First-principles data

With PBEsol, we obtain for CoPdPt₆Si₂Ge₂ [Pm] (1/1 superlattice) a formation energy per atom of -0.50 eV/atom.

Calculations on TiIr₂ [C2/m] with r2SCAN+SOC (remark: doubtful: it includes the strain energy of another functional's geometry) yield a formation energy per atom of -0.81 eV/atom.